Calculations on a palladium substitutional on silicon in beta-silicon nitride in P6₃/m (in its lowest form at each charge) with hybrid DFT (HSE06) (remark: the supercell may bias an open shell's anisotropy; not checked against measurements) yield a formation enthalpy change ΔHf of the defect (q = -2, EF = E_VBM) at -1.5% hydrostatic volumetric strain of 326 meV, a formation enthalpy change ΔHf of the defect (q = -2, EF = E_VBM) at +1.5% hydrostatic volumetric strain of -326 meV, a ΔE_form (-2% biaxial strain, (001) plane, q = -2, EF at VBM) of 444 meV, a ΔE_form (+2% biaxial strain, (001) plane, q = -2, EF at VBM) of -546 meV, a ΔE_form (-1% strain, uniaxial stress ∥ [100], q = -2, EF at VBM, most stable orientation) of 0 meV and a ΔE_form (+1% strain, uniaxial stress ∥ [100], q = -2, EF at VBM, most stable orientation) of -117 meV. Calculations on the gas-phase reaction Rh(thd)(CO)2 → Rh(thd)(CO) + CO (thd: 2,2,6,6-tetramethyl-3,5-heptanedionato) with r2SCAN-D4//PBE0-D3(BJ) (remark: not checked against measurements) yield a bond dissociation energy at 298 K (as an enthalpy) of 241.3 kJ/mol. With PBE0-D3(BJ) on r2SCAN+rVV10 geometries, we obtain for the reaction Si-O + H2 → Si-H + H-O of one molecule with one Si-O bond in silicon oxycarbide (amorphous, 9 at% C, 0 at% H, model formula Si₄₂C₁₀O₆₄) (at one 1.7 Å bond picked for a low transition state, with the attacked Si bonded to 3 O and 1 C, and the leaving O to 2 Si at an angle of 125° to the bond) (remark: not checked against measurements; the glass is a bond-switching model) an insertion energy of the intact molecule from the gas phase to a site beside the bond in the empty glass of -0.14 eV. With r2SCAN + spin-orbit coupling + Boltzmann transport with a constant relaxation time, we obtain for AsCu₃Se₄ in I-42m (r2SCAN structure) (remark: the same calculation in r2SCAN missed its lab check on Hall coefficients for a constant mean free path; a component's sign depends on the scattering that is assumed) a 295 K ordinary Hall coeff. (low field, B along a, − for electrons, + for holes) of -1.35 ×10⁻¹⁰ m³/C, an ordinary Hall coefficient R0 in the low-field limit (T = 295 K, H ∥ c, negative for electrons) of -8.11 ×10⁻¹⁰ m³/C and an orientation-averaged normal Hall coefficient at 295 K (low field, negative for n-type conduction) of -3.60 ×10⁻¹⁰ m³/C. Calculations on the gas-phase dissociative ionization e⁻ + GeMe3(OtBu) → GeMe2(OtBu)⁺ + CH3 + 2 e⁻ with B2GP-PLYP-D3(BJ)//ωB97X-D3(BJ) (remark: not checked against measurements) yield a thermochemical threshold Eth(0 K) of 9.38 eV. Calculations on a chromium interstitial in monoclinic hafnia (with the pure elements as reservoirs) with hybrid DFT (HSE06) (remark: a lower state may be missing; a hybrid suits this metal reservoir poorly; not checked against measurements) yield a formation energy at the VBM for charge state 0 of 4.46 eV and a formation energy at the VBM for charge state -1 of 9.81 eV. Calculations on the gas-phase dissociative ionization e⁻ + Zr(SiH3)(OMe)3 → Zr(OMe)3 + SiH3⁺ + 2 e⁻ with r2SCAN-D4//ωB97X-D3(BJ) (remark: not checked against measurements) yield a thermochemical threshold Eth(0 K) of 10.82 eV. With harmonic transition-state theory on r2SCAN+rVV10//rev-vdW-DF2, we obtain for cleavage of fluorine from surface-bound AlH(CH₃)₂F, with AlH(CH₃)₂ and F both staying adsorbed, on Al₃Ta(110) terminated by aluminum (remark: the same calculation in rev-vdW-DF2 missed its lab check on barriers) a log10(kf/s⁻¹) at 200 °C of 6.0, a log10(kf/s⁻¹) at 300 °C of 7.1, a log10(kf/s⁻¹) at 400 °C of 8.0 and a lg(k_rev/s⁻¹) at 300 °C, site-normalised, unit coverages of 9.3. With CCSD(T)//ωB97X-D3(BJ), we obtain for gaseous Si(SiCl3)Cl2 (name: dichloro(trichlorosilyl)silicon) (remark: not checked against measurements) an IE_v of 8.57 eV, an E(neutral) − E(anion) with both at the neutral equilibrium geometry of 2.23 eV, an EA_adiab of 3.13 eV and a vertical detachment energy (VDE) of the anion of 3.86 eV. With PBEsol + Boltzmann transport with a constant mean free path, we obtain for CaPtGa in Pnma (r2SCAN structure, axes b < a < c) (remark: not checked against measurements) an orbital MR (B ⊥ I, Bλ = 100 T nm, three-axis average) of 4.0 %, an orbital MR (B ⊥ I, Bλ = 1000 T nm, three-axis average) of 76 %, a longitudinal orbital magnetoresistance Δρ/ρ at Bℓ = 100 T nm, averaged over three axes of 2.3 % and a longitudinal orbital magnetoresistance Δρ/ρ at Bℓ = 1000 T nm, averaged over three axes of 35 %. With rev-vdW-DF2, we obtain for the elementary step RuF* → Ru* + F* on Ru(0001) in the presence of 5.9 preadsorbed I* per nm² (1.02 nm² cell) (remark: this method missed its lab check on clean surfaces' barriers; the barrier may be too high, as the path starts above the reactants' lowest state) an Ea from the adsorbed reactant of 0.55 eV, a reverse activation barrier from the separately adsorbed products of 0.55 eV and a transition-state energy relative to that on the clean surface, both referenced to the gas phase of 0.26 eV. With PBEsol ΔSCF on r2SCAN geometries, we obtain for a tellurium substitutional on oxygen in bixbyite indium(III) oxide in Ia-3 (charge 0, atom: O with 4 In at 2.10 to 2.57 Å and 1 Te at 2.68 Å, 2.7 Å from the defect) (remark: such values missed their lab check) an O 1s core-level binding energy shift from the defect-free crystal of -0.50 eV. Calculations on a free-standing 0.49 nm diameter [111] nanowire of Nb in Im-3m (3 atoms per repeat) with RPBE on rescaled r2SCAN geometries (remark: this method missed its lab check on elements' work functions) yield a work function Φ of 3.72 eV. Calculations on layered hexagonal (held flat) AlN with Er on 8.33% of the cation sites (stress-free, one quasi-random Al44Er4N48 cell) with HSE06 on r2SCAN+rVV10 geometries (remark: not checked against measurements) yield an energy relative to the wurtzite-type (B4) structure of 212.0 meV per formula unit. With optB88-vdW//rev-vdW-DF2, we obtain for TiBr adsorbed on Si-terminated C49-TiSi2(021) (axes a < c < b) (remark: the same calculation in rev-vdW-DF2 missed its lab check) a ΔEf (vs. Ti(s), HBr(g), H₂(g)) of -2.75 eV. Calculations on W on Si's site in diamond cubic Si in Fd-3m (net spin 2 μB at charge 0 and 1 μB at charge -1) with hybrid DFT (HSE06) (remark: such values missed their lab check) yield an E_rel (q = 0, from the q = -1 geometry) of 0.05 eV, a Huang–Rhys factor in charge state 0, starting from the geometry of charge state -1 of 1.5, an effective phonon energy ħΩ in charge state 0, along the 0/-1 configuration coordinate of 35 meV, an E_rel (q = -1, from the q = 0 geometry) of 0.05 eV, a Huang–Rhys factor in charge state -1, starting from the geometry of charge state 0 of 1.5 and an effective phonon energy ħΩ in charge state -1, along the 0/-1 configuration coordinate of 35 meV. With HSE06 on r2SCAN geometries, we obtain for an O atom (bonded to 2 In and 1 Ga; 2.49 Å from the defect) at interstitial H (charge -1; as H on metal; nearest metals In at 2.0 Å, Ga at 2.1 Å, In at 2.2 Å, Ga at 2.6 Å and Ga at 3.0 Å) in amorphous InGaZnO_x (In/Ga/Zn molar ratio 2/2/1) (remark: such values missed their lab check; a learned potential made the glass; usually not the lowest form at this charge) a ¹⁷O quadrupole coupling constant (C_Q) of -3.96 MHz. Calculations on one triplet O2 molecule in regular-density glassy SiO₂ (structure created by bond switching) with r2SCAN on r2SCAN+rVV10 geometries (remark: not checked against measurements; the glass is a bond-switching model; the search can miss sites where the gas takes an electron or reacts; in some cells a structure isn't fully relaxed) yield an E_sol (most stable site, vs. free gas, < 0 if bound, median of 5 cells) of -0.09 eV. With DFT (r2SCAN), we obtain for interstitial N at the Σ3 (112)[1-10] symmetric tilt grain boundary in L12 Al3Sc (0.61 solute atoms per nm²) a shortest N–Al interatomic distance of 1.95 Å, a shortest N–Sc interatomic distance of 2.16 Å and a grain boundary expansion relative to the clean boundary, measured along the boundary normal of 0.00 Å. Calculations on a C atom (bonded to 3 H and N; one of 4 alike) of intact adsorbed SiMe2(NMe2)2 on amorphous InGaZnO₄ surface with OH at an areal density of 6.9 nm⁻² (coverage 0.86 per nm²) with r2SCAN ΔSCF on r2SCAN+rVV10 geometries (remark: its lab check passed, but had no case like this; one small patch, and a learned potential made the glass; the surface is metastable, as it has a lower form; a bond of the surface opens) yield a C 1s binding energy (referenced to the vacuum level of the adsorbate-free surface, calibrated to one measured line) of 290.57 eV. Calculations on an oxygen vacancy neighboring a fluorine substitutional on oxygen in sapphire (aluminum oxide) (in its lowest form at each charge) with hybrid DFT (HSE06) (remark: the supercell may bias an open shell's anisotropy; not checked against measurements) yield a lowest eigenvalue of the elastic dipole tensor in charge state 0 (positive for lattice expansion) of -1.1 eV, a median of the three elastic dipole tensor eigenvalues for the defect with charge 0 (positive when the crystal tends to expand) of 3.7 eV and a maximum eigenvalue of the elastic dipole tensor Pij for q = 0 (positive = expansive) of 16.4 eV. With r2SCAN-D4/SMD//B3LYP-D4 with 12 explicit outer waters, we obtain for the aqueous equilibrium [MoO(O2)2(H2O)2] + H2O2 ⇌ [MoO(H2O2)(O2)2(H2O)] + H2O (ligand, in any protonation state: peroxide) (remark: not checked against measurements, and ωB97M-V/SMD's mean absolute error on binding constants is 1.8 log units) a decimal logarithm of the equilibrium constant K at 25 °C of -2.5. Calculations on In on Zr's site in monoclinic ZrO2 in P21/c (net spin 1 μB at charge 0 and 0 μB at charge -1) with DFT (r2SCAN) (remark: the same atoms are lower as another defect; depends on the cell's size; the host also self-traps holes; from an extrapolated curve; such barriers missed their lab check, and real ones can be far lower) yield a classical hole-capture energy barrier from the crossing of the configuration-coordinate curves, initial charge -1 of 0.04 eV and a hole capture barrier from Marcus theory (initial charge state -1) of 0.04 eV. Calculations on a surface Ir atom (bonded to 9 Ir, and to C of the adsorbate; 0.1 Å above the adsorbate-free surface's top heavy atom) beside intact adsorbed HCHO on bare Ir(111) surface (coverage 0.98 per nm²) with r2SCAN ΔSCF on r2SCAN+rVV10 geometries (remark: at best metastable, as a reacted form is lower) yield an Ir 4f7/2 BE (vs. EF, one-point calibration to experiment) of 60.47 eV, a ΔEB(Ir 4f7/2) relative to the substrate line of -0.34 eV, an Ir 4f7/2 initial-state shift vs. the substrate line of -0.49 eV and a final-state contribution to the Ir 4f7/2 core-level shift relative to the substrate peak of 0.15 eV. Calculations on thermal ALD of CoAl on Al/Co-terminated CoAl(110) using CoH(PF₃)₄ and then AlH(CH₃)₂ (doses: 10 Pa for 2 s then 100 Pa for 10 s, with 5 s purges) with a mean-field microkinetic model on optB88-vdW//rev-vdW-DF2 (worse than guessing on published processes) (remark: this model missed its lab check; growth from the precursor alone may be false; the cycles deposit an excess of the co-reactant's metal, with solid C favoured; the co-reactant alone keeps depositing its own metal) yield a net number of Al atoms deposited per unit area per cycle at 300 °C of 10 atoms/nm², a net number of Co atoms deposited per unit area per cycle at 300 °C of 0.00 atoms/nm², a net number of Al atoms deposited per unit area per cycle at 400 °C of 270 atoms/nm² and a net number of Co atoms deposited per unit area per cycle at 400 °C of 0.00 atoms/nm². Calculations on the reaction Ti(N(CH3)2)2Cl* + Al(CH3)2Cl2* → Ti(N(CH3)2)2(CH3)Cl* + Al(CH3)Cl2* on Al-terminated Al3Ti(110) with harmonic transition-state theory on rev-vdW-DF2 (remark: this method missed its lab check on barriers; only an estimate, as no saddle converged) yield a log10 of the site-normalized forward rate constant in s⁻¹ at unit coverages, 200 °C of -3.4, a log10 of the site-normalized forward rate constant in s⁻¹ at unit coverages, 300 °C of -0.9, a log10 of the site-normalized forward rate constant in s⁻¹ at unit coverages, 400 °C of 0.9 and a lg(k_rev/s⁻¹) at 300 °C, site-normalised, unit coverages of -0.4. With DFT (r2SCAN), we obtain for a silicon substitutional on aluminum in wurtzite aluminum nitride (net spin 1 μB at charge 0 and 0 μB at charge -1) (remark: one charge is never the lowest (negative U); such barriers missed their lab check, and real ones can be far lower) a height of the crossing point above the initial-state minimum in the configuration coordinate diagram, electron capture at q = 0 of 0.42 eV. With harmonic transition-state theory on optB88-vdW//rev-vdW-DF2, we obtain for the surface reaction WOCl₃_ads → WOCl₂_ads + Cl_ads on single-crystal W(110) (remark: the same calculation in rev-vdW-DF2 missed its lab check on barriers; further bonds break past the saddle) a log10(kf/s⁻¹) at 200 °C of 9.8, a log10(kf/s⁻¹) at 300 °C of 10.3, a log10(kf/s⁻¹) at 400 °C of 10.6 and a lg(k_rev/s⁻¹) at 300 °C, site-normalised, unit coverages of 7.3. Calculations on the reaction CN* → C* + N* on Ni/Si-terminated NiSi(010) (axes b < a < c) with rev-vdW-DF2 (remark: this method missed its lab check) yield an Ea from the adsorbed reactant of 1.81 eV. Calculations on Al(CH₃)Cl₂ on Ni(111) with optB88-vdW//rev-vdW-DF2 (remark: the same calculation in rev-vdW-DF2 missed its lab check; a bond is so stretched that an adsorbate may be little more than its pieces; some starts fell apart, so it may be short-lived) yield an energy of adsorption (negative = exothermic) of -1.77 eV and a ΔE_form (ref. Al(s), CH₄(g), HCl(g), H₂(g)) of -3.55 eV. Calculations on an O atom (bonded to 2 In and 2 Ga at 1.86 to 2.49 Å) in amorphous In-Ga oxide (In:Ga = 2:1) (defect-free, quenched sample 1) with DFT (r2SCAN) (remark: such values missed their lab check; a learned potential made the glass; the sign means little, as η is near 1) yield a ¹⁷O quadrupole coupling constant (C_Q) of 4.04 MHz and an asymmetry parameter η of the electric field gradient tensor of 0.94. With TASK on r2SCAN geometries, we obtain for niobium-doped R3m InGaZnO₄ with a dopant concentration of 3.1×10²¹ cm⁻³ (25% of the gallium sites) (crystal with Ga and Zn in separate layers, periodic array of neutral dopants, at the undoped r2SCAN lattice, site symmetry m, no spin-orbit coupling) (remark: the same calculation in HSE06 missed its lab check; another form is close in energy, and other methods may prefer it; its carriers are neither clearly free nor bound) a calculated doping-induced band gap change between the host-like band edges of 0.116 eV.